Computed values

We ran DFT (LDA) on a ruthenium dopant on an iron site (next to 8 Fe) in Fe9Co7 [#221] (doped with 11.1% ruthenium) and found that its density of electronic states g(E) within roughly 0.4 eV on either side of the Fermi level is 1.045 states/eV per atom, its near-EF spin polarization is -38.89 %, its total magnetic moment per cell is 33.8 μ_B and its maximum atom-resolved spin moment is 2.631 μ_B.
We ran DFT-PBEsol on an aluminum dopant on a silicon site in Zr2Si [#140] (site fraction 1/8) and found that its density of electronic states g(E) within roughly 0.4 eV on either side of the Fermi level is 0.630 states/eV per atom.